Calculated properties

## In1 N4 Sc3 [Pmmm, No. 47], neutral nitrogen-site vacancy (site 1 of 3), pure-element reservoirs, 32-atom supercell
PET-OMat-S (machine-learned potential) results
E_form: 3.97 eV

## C3 Hf1 Nb1 Ta1 [I4mm, No. 107], neutral carbon-site vacancy (next to 1 Hf, 1 Nb and 4 Ta), pure-element reservoirs, 30-atom supercell
PET-OMat-S (machine-learned potential) results
E_form: 0.52 eV

## Co1 Ni4 Si4 Ti3 [Pm, No. 6], neutral nickel-site vacancy (site 3 of 4), pure-element reservoirs, 24-atom supercell
r²SCAN results
remark: doubtful: it includes the strain energy of another functional's geometry
E_form: 1.72 eV

## Ga3Al4As7 [Cm], neutral Al-on-Ga antisite (site 1 of 3), 42-atom cell, from the pure elements
LDA results
remark: doubtful: it includes the strain energy of another functional's geometry
E_form: -0.31 eV

## C1 N2 Nb2 Ta1 [Immm, No. 71], neutral tantalum on the niobium site, pure-element reservoirs, 30-atom supercell
GGA-PBE results
remark: doubtful: the cells may differ in a second way, such as a distortion that only some of them made, so their differences needn't come from the stated change
E_form: 0.09 eV

## Lu1 Rb1 S2 [R-3m, No. 166], neutral rubidium self-interstitial, pure-element reservoirs, 28-atom supercell
r²SCAN results
E_form: 3.31 eV

## Ge1 Sb2 Se4 [R3m, No. 160], neutral antimony-site vacancy (site 2 of 2), pure-element reservoirs, 28-atom supercell
PET-OMAD-S (machine-learned potential) results
remark: doubtful: it includes the strain energy of another functional's geometry
E_form: 0.97 eV

## Ga1 In3 S1 Se3 [P3m1, No. 156], neutral sulfur on the selenium site (site 3 of 3), pure-element reservoirs, 32-atom supercell
PBE+D3(BJ) results
E_form: -0.30 eV

## Cl6 Ga1 Ti1, neutral titanium-site vacancy in a sheet, pure-element reservoirs, 32-atom supercell
r²SCAN results
E_form: 4.47 eV

## Al1 Mo6 Pt1 [Pm-3, No. 200], neutral interstitial carbon, pure-element reservoirs, 32-atom supercell
GGA-PBEsol results
E_form: 2.27 eV

## Hf2GeSiO8 [I-4m2], neutral Hf vacancy (site 1 of 2), 36-atom cell, from the pure elements
LDA results
remark: doubtful: it includes the strain energy of another functional's geometry
E_form: 19.25 eV

## C4 Si3 Ti1 [P3m1, No. 156], neutral titanium self-interstitial, pure-element reservoirs, 32-atom supercell
SevenNet-0 (machine-learned potential) results
E_form: 1.54 eV

## Ge3 O8 Sn1 [Cmmm, No. 65], neutral interstitial hydrogen, pure-element reservoirs, 24-atom supercell
LAK results
remark: doubtful: it includes the strain energy of another functional's geometry
E_form: 1.74 eV

## As2 Ga3 P1 [P3m1, No. 156], neutral arsenic-site vacancy (site 1 of 2), pure-element reservoirs, 24-atom supercell
MACE-MPA-0+D3(BJ) (machine-learned potential) results
E_form: 2.64 eV

## CdSnMoO6 [P312], neutral Li interstitial, 27-atom cell, from the pure elements
GGA-PBE results
E_form: -2.49 eV

## Ba1 O6 Ru2 Sr1 [Imm2, No. 44], neutral oxygen-site vacancy (site 1 of 3), pure-element reservoirs, 30-atom supercell
SevenNet-l3i5 (machine-learned potential) results
E_form: 2.99 eV